Ga2TaSbO8 (#65), 6 GPa | HSE06 | theoretical band gap 3.6 eV
CaSe2 (#15) | PBEsol | theoretical band gap 0.3 eV